When AlAs<sub>4</sub>Ga<sub>5</sub>P<sub>2</sub> (R3) (+3.6% [1-100] uniaxial strain) is calculated with GFN1-xTB (tight binding) (remark: without LO-TO splitting), the highest optical phonon frequency at Γ is 358 cm-1.
When AuCuY<sub>2</sub> (Fm-3m) is calculated with PET-OMat-S (machine-learned potential), the average volume per atom is 22 Å³/atom.
When GaMg<sub>2</sub>Ru (P6<sub>3</sub>/mmc) is calculated with MACE-MPA-0 (machine-learned potential), the elastic tensor component C<sub>44</sub> is 40.78 GPa, the VRH Poisson's ratio is 0.277, the longitudinal sound speed in the polycrystalline material is 5.029 km s⁻¹, the transverse elastic wave velocity in the polycrystal is 2.792 km s⁻¹ and the Debye temperature from elastic constants is 352.7 K.
We ran GFN1-xTB (tight binding) on AlGa<sub>3</sub>P<sub>4</sub> (Pmm2) and found that its average volume per atom is 22 Å³/atom.
We ran r2SCAN meta-GGA on Mo<sub>9</sub>NbW<sub>2</sub> (Immm) (remark: without LO-TO splitting) and found that its highest optical phonon frequency at Γ is 271 cm-1.
When Al8NP7 (P-4m2) (at 6 GPa) is calculated with PET-MAD-S 1.6 (machine-learned potential), the orientation-averaged phonon thermal conductivity at 300 K is 67.60 W/(m·K), the lattice thermal conductivity perpendicular to the c axis at 300 K is 67.55 W/(m·K), the lattice thermal conductivity parallel to c (300 K) is 67.68 W/(m·K) and the direction-averaged lattice contribution to the thermal conductivity at 300 K with every element isotopically pure is 67.60 W/(m·K).
When In<sub>5</sub>P<sub>3</sub>Sb<sub>2</sub> (R3m) is calculated with PET-OMAD-S (machine-learned potential), the average volume per atom is 29 Å³/atom.
We ran GGA-PBEsol on CdCs<sub>2</sub>La<sub>2</sub>Se<sub>6</sub>Zn (Amm2) and found that its average electron effective mass is 0.27 m₀.
When BeCdGe<sub>2</sub>P<sub>4</sub> (I-4) is calculated with GW (G0W0@PBE), the calculated band gap is 1.7 eV.
We ran SevenNet-0 (machine-learned potential) on Sr2GaAl7 (P-4m2) and found that its lowest zone-center optical phonon frequency (negative if imaginary) is 38.51 cm-1.
We ran PET-MAD-S 1.6 (machine-learned potential) on HfZrMo2Si2 (Cm) and found that its enthalpy of formation is -0.6 eV atom⁻¹.
When divanadium trisulfide (R-3c) (pressurized to 2 GPa) is calculated with HISS, the calculated band gap is 0.0 eV.
When Al<sub>2</sub>As<sub>3</sub>In<sub>3</sub>Sb<sub>2</sub> (R3m) is calculated with PBE0-1/3, the calculated band gap is 1.2 eV.
We ran HSE06 hybrid DFT on CdNa<sub>2</sub>Se<sub>2</sub> (P3m1) (lattice fixed to that of Na<sub>2</sub>CdS<sub>2</sub>) and found that its calculated band gap is 1.7 eV.
When CsSbZn (P-6m2) is calculated with r2SCAN meta-GGA, the enthalpy of formation is -0.5 eV atom⁻¹.
When Br<sub>5</sub>FPtTl<sub>2</sub> (I4mm) is calculated with DFT-LDA, the calculated smallest valence-to-conduction band gap at the same k-point is 0.959 eV.
We ran GGA-PBEsol on PtCuGa2 (I-4m2) and found that its incompressibility is 157 GPa.
When Au<sub>3</sub>Y<sub>4</sub>Zn (P4/mmm) is calculated with HSE06 hybrid DFT (remark: without LO-TO splitting), the highest optical phonon frequency at Γ is 175 cm-1.
When Cd<sub>3</sub>Se<sub>3</sub>TeZn (Cm) (pressurized to 3 GPa) is calculated with TASK, the calculated band gap is 1.9 eV.
When AgAuIn<sub>2</sub>Zr<sub>8</sub> (C2/m) (biaxially strained by +3% in the (001) plane) is calculated with r2SCAN meta-GGA, the unit-cell edge length a is 8.957 Å, the cell length b is 8.978 Å, the c is 6.939 Å, the mass density is 7.949 g/cc, the average nearest-neighbour interatomic distance is 3.100 Å and the shortest Zr nearest-neighbour distance is 3.090 Å.
We ran LDA+SOC on Ba<sub>4</sub>H<sub>4</sub>SeTe (Cmmm) and found that its calculated band gap is 1.5 eV.
When AsB<sub>2</sub>Sb (P-4m2) ([100], [001] shear strain component = +3%) is calculated with DSH, the calculated band gap is 1.3 eV.
When WMoSi2C4 (P3m1) is calculated with optB88-vdW, the density of states N(E) averaged over approximately E<sub>F</sub> ± 0.2 eV is 0.401 states/eV per atom.
We ran MACE-MPA-0 (machine-learned potential) on CaO<sub>6</sub>Sb<sub>2</sub>Sn (R3) and found that its incompressibility is 42 GPa.